DFT results

| Crystal | Space group | Case | Method | Result |
|---|---|---|---|---|
| rhombohedral CuAg | R-3m | (11-20) facet, 5.5 Å thick film | DFT (r2SCAN) | N(E) within ~0.2 eV of E_F 0.336 states/eV per atom |
| δ-Al3Pd2 | - | zinc atom occupying a palladium lattice site, sublattice concentration 1/18 | hybrid DFT (HSE06) | N(E) within ~0.4 eV of E_F 0.195 states/eV per atom |